Calculated properties

crystal & theory & interfacial energy per unit area (γ_int) [J/m²] \\
\hline
Os on CdTe(001) & r²SCAN & 2.66 \\
PtGe/AlP(001) & r²SCAN & 0.689 \\
Re/Ga2AsP(001) & r²SCAN & 1.40 \\
ZrSi2/InAlP2(110) & r²SCAN & 0.527 \\